Simulation summary

Crystal & Space group & Case & Functional & Remark & Result \\
\hline
KAg3CdC6N6 & P312 & neutral Cd interstitial, 34-atom cell, from the pure elements & PET-OMat-S (machine-learned potential) & - & formation energy 1.10 eV \\
Y5Pd4In & P4/mmm & (101) surface, 13.7 Å film & GGA-PBEsol & - & electron work function 3.77 eV \\
orthorhombic YWN$_{3}$ & Cmcm & (001) surface, d$_{slab}$ = 12.0 Å & GGA-PBEsol & - & surface formation energy 1.18 J m⁻² \\
tetragonal CrIr$_{8}$ & I4/mmm & - & r²SCAN & - & average volume per atom 14.0 Å³/atom \\
cubic NbW$_{2}$Mo & F$\bar{4}$3m & - & r2SCAN+SOC & - & average volume per atom 16.2 Å³/atom \\
monoclinic InGa$_{7}$P$_{6}$Sb$_{2}$ & Pm & Te at the Sb position (next to 3 Ga and 1 In), 1 of 4 replaced & GGA-PBEsol & doubtful & substitution energy 0.19 eV \\
Sn2Ge3 & I41 & neutral Ge-on-Sn antisite, 30-atom cell & r²SCAN & - & near-Fermi-level density of states (DOS, window half-width ≈ 0.4 eV) 0.040 states/eV per atom \\
monoclinic Si$_{2}$CN$_{4}$ & Pc & Te at the N position (3-fold site), 1 of 16 replaced & HSE06 & - & average distance from the dopant site to its 3 nearest neighbors 2.603 Å; atomic volume change ΔΩ/Ω$_{0}$ 4.085 % \\